DFT results

Crystal, System, Functional, Remark, Result
"SiO2(101) (α-cristobalite, 4.9 single silanols/nm²)", "band of the Hf-Cl stretch of Cl bonded to Hf (one mode per cell) at the reacting site after the step O-HfCl3* + H → O-HfCl2* + HCl (earlier: HfCl4 binds at O-H and loses Cl as HCl), 1.6 nm² per periodic cell", r²SCAN+rVV10, the product may have lower forms, mean internuclear distance r of the bonds taking part in the stretch 2.403 angstrom; Cartesian harmonic force constant k coupling the two atoms along their bond 10.1 eV/Å²
pristine Ir(111), "band of the antisymmetric C-H stretch of CH3 bonded to Al and Ir (the higher in wavenumber of 2 such; one mode per cell) at the reacting site before the step Cl* + AlMe2* → AlMe2Cl (earlier: AlMe2Cl monomer dissociates at its bond to Cl), 1.0 nm² per periodic cell", r²SCAN+rVV10, -, mean internuclear distance r of the bonds taking part in the stretch 1.092 angstrom; Cartesian harmonic force constant k coupling the two atoms along their bond 30.4 eV/Å²
bare (101) facet of anatase-phase TiO2, "band of the Mo-O stretch of O bonded to Mo and Ti (one mode per cell) at the reacting site after the step MoO2Cl2 → MoO2Cl* + Cl*, 1.2 nm² per periodic cell", r²SCAN+rVV10, the product may have lower forms, mean internuclear distance r of the bonds taking part in the stretch 1.748 angstrom; Cartesian harmonic force constant k coupling the two atoms along their bond 35.7 eV/Å²
pristine Mo(110), "band of the symmetric C-H stretch of CH3 bonded to Si (one mode per cell) at the reacting site after the step SiHMe3 → SiMe3* + H*, 1.1 nm² per periodic cell", DFT (PBEsol), the product may have lower forms, mean internuclear distance r of the bonds taking part in the stretch 1.104 angstrom
bare Al(111), "band of the symmetric C-H stretch of CH3 bonded to N (2 modes per cell) at the reacting site after the step SiMe3* → SiMe2* + Me* (earlier: SiMe3(NMe2) dissociates at its bond to NMe2), 1.1 nm² cell", DFT (PBEsol), the product may have lower forms, mean internuclear distance r of the bonds taking part in the stretch 1.108 angstrom
H/Si(100)-(2×1) at 1 ML coverage (one H on each dimerized Si), "band of the C-C stretch of CH3 bonded to C (mixed with the skeletal bend at C bonded to three C and Hf; 2 modes per cell) at the reacting site after the step Si-H* + Hf(MeCp)2Me(OMe) → Si-Hf(MeCp)2(OMe)* + CH4, 1.2 nm² per periodic cell", r²SCAN+rVV10, the product may have lower forms, mean internuclear distance r of the bonds taking part in the stretch 1.492 angstrom; Cartesian harmonic force constant k coupling the two atoms along their bond 22.2 eV/Å²; share of the assigned vibration in the band 39 %
"β-Si3N4(0001) (NH2: 6.0 nm⁻², NH: 6.0 nm⁻²)", "band of the antisymmetric N-H stretch of hydrogen-bonded NH2 bonded to Hf and Si (one mode per cell) at the reacting site after the step N-HfCl3* + N2H4 → N-HfCl2(NHNH2)* + HCl (earlier: HfCl4 binds at N-H and loses Cl as HCl), 1.5 nm² per periodic cell", DFT (PBEsol), the product may have lower forms, mean internuclear distance r of the bonds taking part in the stretch 1.028 angstrom
OH-terminated α-Al2O3(0001) with 15.3 bridging OH nm⁻², "band of the C-C stretch of CH bonded to two C and Hf (mixed with the bend of CH bonded to two C and Hf; C-C stretch of CH3 bonded to C; the highest in wavenumber of 4 such; one mode per cell) at the reacting site after the step O-H* + Hf(MeCp)2Me(OMe) → O-Hf(MeCp)2(OMe)* + CH4, 1.4 nm² per periodic cell", r²SCAN+rVV10, the product may have lower forms, mean internuclear distance r of the bonds taking part in the stretch 1.413 angstrom; Cartesian harmonic force constant k coupling the two atoms along their bond 29.2 eV/Å²; share of the assigned vibration in the band 46 %
amorphous InGaZnO4 with a surface OH density of 6.9 nm⁻², "band of the symmetric C-H stretch of CH3 bonded to Sn (2 modes per cell) at the reacting site after the step O-SnMe3* + H2O → O-SnMe2(OH)* + CH4 (earlier: SnMe4 binds at O-H and loses Me as CH4), 1.2 nm² per periodic cell", DFT (PBEsol), "one small patch, and a learned potential made the glass; another conformer than in r2SCAN+rVV10; the product may have lower forms", mean internuclear distance r of the bonds taking part in the stretch 1.101 angstrom
pristine Ru(0001), "band of the C-H stretch of CH3 bonded to C (the lower in wavenumber of 2 such; 2 modes per cell) at the reacting site after the step SiH3(NiPr2) → SiH3* + NiPr2*, 1.0 nm² per periodic cell", rev-vdW-DF2, the product may have lower forms, mean internuclear distance r of the bonds taking part in the stretch 1.114 angstrom
p(2×2) asymmetric-dimer phase of bare Ge(100), "band of the C-C stretch of CH3 bonded to C (mixed with the N-C stretch of CH3 bonded to N; the 2nd highest in wavenumber of 3 such; 2 modes per cell) at the reacting site after the step Hf(NEtMe)4 → Hf(NEtMe)3* + NEtMe*, 1.3 nm² per periodic cell", rev-vdW-DF2, the product may have lower forms, mean internuclear distance r of the bonds taking part in the stretch 1.527 angstrom
clean GaN(10-10), "band of the antisymmetric Si-C stretch of CH3 bonded to Si (mixed with the rock of CH3 bonded to Si; the lower in wavenumber of 2 such; one mode per cell) at the reacting site after the step SiMe3(NMe2) → SiMe3* + NMe2*, 1.0 nm² per periodic cell", rev-vdW-DF2, the product may have lower forms, mean internuclear distance r of the bonds taking part in the stretch 1.892 angstrom
MgO(111) covered with bridging OH at 13.1 per square nanometre, "band of the symmetric Hf-N stretch of N bonded to two C and Hf (one mode per cell) at the reacting site after the step O-H* + Hf(NMe2)4 → O-Hf(NMe2)3* + HNMe2, 0.9 nm² per periodic cell", DFT (PBEsol), the product may have lower forms, mean internuclear distance r of the bonds taking part in the stretch 2.125 angstrom
OH-functionalized 4H-SiC(0001) with one group per top-layer Si atom, "band of the Si-O stretch of OH bonded to Si (mixed with the bend of OH bonded to Si; motion of the slab's own bonds; 9 modes per cell) at the reacting site after the step O-H* + HfCl4 → O-HfCl3* + HCl, 1.0 nm² per periodic cell", DFT (PBEsol), an idealized termination; the product may have lower forms, mean internuclear distance r of the bonds taking part in the stretch 1.657 angstrom
pristine Co(0001), "band of the antisymmetric Co-O stretch of O bonded to three Co and Mo (one mode per cell) at the reacting site after the step MoOCl4 → MoOCl3* + Cl*, 0.8 nm² per periodic cell", DFT (PBEsol), the product may have lower forms, mean internuclear distance r of the bonds taking part in the stretch 1.949 angstrom
OH-terminated monoclinic HfO2(001) (7.6 bridging OH nm⁻²), "band of the Hf-O stretch of OH bonded to three Hf (the lower in wavenumber of 2 such; one mode per cell) at the reacting site before the step O-H* + O-HfCl3* → (O)2HfCl2* + HCl (earlier: HfCl4 binds at O-H and loses Cl as HCl; one surface proton had also moved), 1.1 nm² per periodic cell", r²SCAN+rVV10, -, mean internuclear distance r of the bonds taking part in the stretch 2.225 angstrom; Cartesian harmonic force constant k coupling the two atoms along their bond 3.5 eV/Å²
clean AlN(10-10), "band of the C-H stretch of CH3 bonded to N (the 6th highest in wavenumber of 6 such; one mode per cell) at the reacting site after the step Hf(NMe2)4 → Hf(NMe2)3* + NMe2*, 0.9 nm² per periodic cell", DFT (PBEsol), the product may have lower forms, mean internuclear distance r of the bonds taking part in the stretch 1.153 angstrom
pristine W(110), "band of the antisymmetric C-H stretch of CH3 bonded to C (the lower in wavenumber of 2 such; 2 modes per cell) at the reacting site after the step Ru(dmbd)(CO)3 → Ru(dmbd)(CO)2* + CO* (dmbd = 2,3-dimethylbutadiene), 1.1 nm² per periodic cell", rev-vdW-DF2, the product may have lower forms, mean internuclear distance r of the bonds taking part in the stretch 1.104 angstrom
pristine Cu(110), "band of the Mo-O stretch of O bonded to Cu and Mo (one mode per cell) at the reacting site after the step MoO2Cl2 → MoO2Cl* + Cl*, 1.1 nm² per periodic cell", r²SCAN+rVV10, the product may have lower forms, mean internuclear distance r of the bonds taking part in the stretch 1.739 angstrom; Cartesian harmonic force constant k coupling the two atoms along their bond 34.6 eV/Å²